Within DFT (PBE), Mn3CoNi4 (#65) is found to have a longest Co bond length in the first coordination shell of 2.661 Å.
CoPtNi2Si4 (P21/m) (-1.6% biaxial strain in the (001) plane) was studied in DFT (PBE), where its longest Co bond length in the first coordination shell equals 2.847 Å and its strain component in the direction normal to (001) equals 1.482 %.